Calculated properties

At the ωB97M-V//r²SCAN+rVV10 level, the reaction Hf* + Cl* + Hdmae(g) → Hf(dmae)* + HCl(g) (dmae = 2-dimethylaminoethoxide) at a top Hf atom (originally bonded to 4 O and 3 Cl) on HfO₂(1̄11) (monoclinic, chlorinated surface, 9.2 Cl/nm²) (periodic surface cell, 1.31 nm² in area) (remark: not checked against measurements; includes the strain of a crowded layer; may include a rearrangement of the surface) shows an energy of reaction for ligand uptake of -1.15 eV.
At the rev-vdW-DF2//r²SCAN+rVV10 level, the reaction Al* + NH3(g) → Al(NH3)* at a top Al atom (originally bonded to 2 O and 2 F) on amorphous Al₂O₃ surface with an F coverage of 7.2 nm⁻² (periodic surface cell, 1.11 nm² in area) (remark: not checked against measurements; a state may be metastable; one patch of a glass that a learned potential made; the surface is metastable, as it has a lower form) shows an energy of reaction for ligand uptake of -1.19 eV.
According to HSE06-D3(BJ)//r²SCAN+rVV10, the reaction Al* + F* + Ga(NMe2)3(g) → Al(NMe2)* + GaF(NMe2)2(g) at a top Al atom (originally bonded to 5 F) on 5-fold site of α-AlF₃(011̄2) (periodic surface cell, 1.92 nm² in area) (remark: not checked against measurements; a state may be metastable) has an energy of reaction for ligand uptake of 0.54 eV.
According to rev-vdW-DF2//r²SCAN+rVV10, the reaction HfBr3* + F* + HBr(g) → HfBr4* + HF(g) at a top Hf atom (originally bonded to 6 F) on HfF₄ (100) (periodic surface cell, 1.52 nm² in area) (remark: not checked against measurements; a state may be metastable) has an energy of reaction for ligand uptake of 0.75 eV.